Formula & Symmetry & lab value & Functional & Result \\
\hline
orthorhombic dysprosium orthoaluminate & - & density 7.702 g/cm³ (perovskite, from unit-cell volume) & r²SCAN & ρ_calc 7.78 g/cm³; energy above the lowest-energy combination of other phases -10 meV/atom \\
rhombohedral Tb4C2N & No. 166 & - & r²SCAN & modulus of rigidity 23 GPa; Young's modulus 63 GPa \\